triclinic La9 Pd4 Pt2 (No. 1)
functional: r2SCAN
average distance between Pd and its 9 nearest neighbours: 3.154 angstrom